Ba$_{2}$LaWO$_{6}$ (No. 14) | r2SCAN+U | shear modulus 44 GPa | Young's modulus (Y) 118 GPa
Mo$_{3}$MnIr$_{12}$ (No. 187) | r2SCAN | shear modulus 183 GPa | Young's modulus (Y) 466 GPa